Crystal  Case  Theory  Remark  Energy difference ΔE relative to the polar phase [meV per 4-atom cell]
an SnS-type monolayer of SnSe  at -4% biaxial strain, in a form that is relaxed from a start with the two planes slid opposite ways, and the metals close together between the chalcogens, on the polar form's lattice  LDA  not checked against measurements; the gap closes, so it's sensitive to the k-mesh; it has no polar well  309.44